CsVOF₃ in #100
functional: r²SCAN+rVV10
net moment: 0.00 μB/atom

La₃HfBi₅ in #193
functional: r²SCAN+rVV10
net moment: 0.00 μB/atom

CsCu2H3 in Cmcm
functional: r²SCAN
net moment: 0.00 μB/atom

tetragonal SrWO₄
functional: r²SCAN+rVV10
net moment: 0.00 μB/atom

MnPCl₈ in #86
functional: GGA-PBE
net moment: 0.40 μB/atom

Rb₂Ni₅Se₅ in #71
functional: r²SCAN
remark: the magnetic order is undecided
net moment: 0.48 μB/atom

LaMgAgZn in #216
functional: r²SCAN
net moment: 0.00 μB/atom

GaCr₂TaO₈ in #65
functional: r²SCAN
net moment: 0.33 μB/atom